A Ru-on-Bi substitution in Al4Bi2O9 (Pbam) (1 in 4) was studied in PBEsol+DMFT, where its highest long-lived on-site d-electron moment in the paramagnetic (PM) phase equals 0.953 μ_B and its maximum equal-time d-shell moment equals 1.361 μ_B.
A neutral Ta vacancy in TaMnCo2 (Fm-3m) (32-atom cell) was studied in PBEsol+DMFT, where its highest long-lived on-site d-electron moment in the paramagnetic (PM) phase equals 3.609 μ_B and its maximum equal-time d-shell moment equals 3.757 μ_B.
Within PBEsol+DMFT, the (100) surface of V2In (I4/mmm) (4.7 Å film) is found to have a highest long-lived on-site d-electron moment in the paramagnetic (PM) phase of 0.326 μ_B, a maximum equal-time d-shell moment of 1.972 μ_B and a mass enhancement factor of 1.314.
CsCl-type cobalt aluminide was studied in PBEsol+DMFT, where its highest long-lived on-site d-electron moment in the paramagnetic (PM) phase equals 0.152 μ_B and its maximum equal-time d-shell moment equals 1.313 μ_B.
Within PBEsol+DMFT, MnO6Pd2 (P-31m) is found to have a highest long-lived on-site d-electron moment in the paramagnetic (PM) phase of 2.934 μ_B and a maximum equal-time d-shell moment of 3.133 μ_B.
Within PBEsol+DMFT, a Ru-on-vanadium substitution in rutile vanadium dioxide (25% Ru) is found to have a highest long-lived on-site d-electron moment in the paramagnetic (PM) phase of 0.721 μ_B and a maximum equal-time d-shell moment of 1.605 μ_B.
Within PBEsol+DMFT, Fe3V (Fmmm) is found to have a highest long-lived on-site d-electron moment in the paramagnetic (PM) phase of 1.555 μ_B, a maximum equal-time d-shell moment of 2.267 μ_B and a mass enhancement factor of 3.154.
The (11-20) surface plane of CuF6MgNa (P312) (7.7 Å film) was studied in PBEsol+DMFT, where its highest long-lived on-site d-electron moment in the paramagnetic (PM) phase equals 1.805 μ_B and its maximum equal-time d-shell moment equals 1.851 μ_B.
Within PBEsol+DMFT, a Zr-on-Sr substitution in tetragonal perovskite SRO (I4/mcm) (1 in 8) is found to have a highest long-lived on-site d-electron moment in the paramagnetic (PM) phase of 1.048 μ_B and a maximum equal-time d-shell moment of 1.741 μ_B.
Within PBEsol+DMFT, a (110) film of TiW2Mn (about 9 Å thick, with Zr for the outermost Ti) is found to have a highest long-lived on-site d-electron moment in the paramagnetic (PM) phase of 1.214 μ_B, a maximum equal-time d-shell moment of 2.370 μ_B and a mass enhancement factor of 1.502.
Sr2RhGa6 (P-3m1) was studied in PBEsol+DMFT, where its highest long-lived on-site d-electron moment in the paramagnetic (PM) phase equals 0.037 μ_B, its maximum equal-time d-shell moment equals 1.160 μ_B and its mass enhancement factor equals 1.021.
A Ge-on-Al substitution in AlCo2Zr (Fm-3m) (1 in 8) was studied in PBEsol+DMFT, where its highest long-lived on-site d-electron moment in the paramagnetic (PM) phase equals 0.438 μ_B and its maximum equal-time d-shell moment equals 1.445 μ_B.
The (110) surface of Zr4VCN4 (I4mm) (6.8 Å film) was studied in PBEsol+DMFT, where its highest long-lived on-site d-electron moment in the paramagnetic (PM) phase equals 1.494 μ_B and its maximum equal-time d-shell moment equals 2.193 μ_B.
Within PBEsol+DMFT, a neutral Sn vacancy defect in S4SnV (Imma) (36-atom cell) is found to have a highest long-lived on-site d-electron moment in the paramagnetic (PM) phase of 0.779 μ_B and a maximum equal-time d-shell moment of 1.854 μ_B.
Within PBEsol+DMFT, a Cr-on-Mn substitution in Cu3LiMnSe4 (P-43m) (1 in 4) is found to have a highest long-lived on-site d-electron moment in the paramagnetic (PM) phase of 3.877 μ_B and a maximum equal-time d-shell moment of 4.000 μ_B.
A Zn-on-Co substitution in Co2GaV (Fm-3m) (1 in 16) was studied in PBEsol+DMFT, where its highest long-lived on-site d-electron moment in the paramagnetic (PM) phase equals 0.636 μ_B and its maximum equal-time d-shell moment equals 1.859 μ_B.
Within PBEsol+DMFT, a Na-on-Ca substitution in CaO4Ru (I4_1/amd) (1 in 6) is found to have a highest long-lived on-site d-electron moment in the paramagnetic (PM) phase of 1.177 μ_B and a maximum equal-time d-shell moment of 1.914 μ_B.
Within PBEsol+DMFT, Co2CsP2 (I4/mmm) is found to have a highest long-lived on-site d-electron moment in the paramagnetic (PM) phase of 0.123 μ_B, a maximum equal-time d-shell moment of 1.397 μ_B and a mass enhancement factor of 1.248.
FeLaP2Ru (I-4m2) was studied in PBEsol+DMFT, where its highest long-lived on-site d-electron moment in the paramagnetic (PM) phase equals 0.225 μ_B, its maximum equal-time d-shell moment equals 1.702 μ_B and its mass enhancement factor equals 1.187.
Within PBEsol+DMFT, the (001) surface plane of HfO4V (P2_1/c) (14.6 Å film) is found to have a highest long-lived on-site d-electron moment in the paramagnetic (PM) phase of 1.953 μ_B and a maximum equal-time d-shell moment of 2.187 μ_B.
Within PBEsol+DMFT, neutral Zr on the Fe site in Al3FeZr2 (R-3m) (24-atom cell) is found to have a highest long-lived on-site d-electron moment in the paramagnetic (PM) phase of 1.115 μ_B and a maximum equal-time d-shell moment of 2.024 μ_B.
Co5MnNi2 (P4/mmm) was studied in PBEsol+DMFT, where its highest long-lived on-site d-electron moment in the paramagnetic (PM) phase equals 3.354 μ_B and its maximum equal-time d-shell moment equals 3.565 μ_B.
A neutral Mn vacancy (site 1 of 2) in RuMn3S6 (R-3) (30-atom cell) was studied in PBEsol+DMFT (remark: not the ground state), where its highest long-lived on-site d-electron moment in the paramagnetic (PM) phase equals 2.675 μ_B and its maximum equal-time d-shell moment equals 3.022 μ_B.
Within PBEsol+DMFT, a neutral O vacancy defect (next to 3 V) in O5SrV2 (P2_1/m) (32-atom cell) is found to have a highest long-lived on-site d-electron moment in the paramagnetic (PM) phase of 1.182 μ_B and a maximum equal-time d-shell moment of 1.793 μ_B.